With r2SCAN+rVV10, we obtain for NH₄AgMoSe₄ [P1] a principal component of the electric field gradient at the nitrogen site of 0.44 ×10²¹ V/m², an EFG asymmetry (N) of 0.97, a size of the N NMR quadrupolar coupling C_Q of 0.219 MHz and a highest pure quadrupole resonance frequency of nitrogen of 0.217 MHz.